Simulation summary

Compound & Space group & Case & Method & Result \\
\hline
FeZrSb & F$\bar{4}$3m & (210) surface & DFT (r2SCAN) & γ$_{surf}$ 1.6 J/m2 \\
Sn$_{3}$GaI$_{5}$Cl$_{4}$ & P$\bar{3}$ & - & DFT (r2SCAN) & density ρ 3.93 g/cm3; energy relative to competing phases 43 meV per atom; cohesive energy E$_{c}$ 2.67 eV atom⁻¹ \\
Cd$_{9}$Te$_{7}$Se$_{2}$ & F$\bar{4}$3m & - & r2SCAN+rVV10 & volume per atom 33 Å^3/atom \\
AuCu & I4$_{1}$/amd & (001) surface & DFT (r2SCAN) & γ$_{surf}$ 1.2 J/m2 \\
Ga$_{2}$La$_{4}$AsN$_{5}$ & C2/c & - & r2SCAN+rVV10 & density ρ 6.49 g/cm3; energy relative to competing phases 156 meV per atom; cohesive energy E$_{c}$ 5.38 eV atom⁻¹ \\
Pd$_{8}$NaCs$_{15}$I$_{16}$Cl$_{32}$ & Cm & - & HSEsol & density ρ 4.27 g/cm3; energy relative to competing phases 11 meV per atom \\
AlMoSi & Fdd2 & - & DFT (r2SCAN) & transport spin polarization (negative if minority spins dominate) 0.00 %; ω$_{p}$,min over all directions 1.67 eV; largest principal value of the plasma frequency tensor 2.45 eV; product of bulk resistivity and electron mean free path 31.5 10⁻¹⁶ Ω m²; ρλ along the best axis 24.1 10⁻¹⁶ Ω m²; highest ρλ among the transport axes 48.9 10⁻¹⁶ Ω m² \\
MnMg$_{4}$O$_{5}$ & I4/m & - & r2SCAN+rVV10 & volume per atom 10 Å^3/atom \\
Sc$_{10}$C$_{4}$O$_{7}$ & P$\bar{1}$ & - & DFT (r2SCAN) & K$_{0}$ 157 GPa \\
Ac2ScGaO6 & R-3 & - & DFT (r2SCAN) & net spin moment 0.0 μB/atom \\
PbIrHo & P$\bar{6}$2m & - & DFT (r2SCAN) & K$_{0}$ 121 GPa \\
ZrSc$_{4}$N$_{5}$ & I4/m & - & r2SCAN+rVV10 & enthalpy of formation -2.3 eV atom⁻¹ \\
B$_{37}$N$_{35}$ & P3m1 & - & hybrid DFT (HSE06) & calculated band-gap energy 2.4 eV \\
BaH$_{2}$S$_{4}$ & P2$_{1}$ & - & rev-vdW-DF2 & density ρ 3.08 g/cm3; energy relative to competing phases 19 meV per atom \\
stannite-type HgCu$_{2}$GeTe$_{4}$ & - & - & DFT (r2SCAN) & volume per atom 29 Å^3/atom \\
Au$_{2}$Pt$_{2}$IrRu$_{2}$ & Pnma & - & DFT (r2SCAN) & enthalpy of formation 0.0 eV atom⁻¹ \\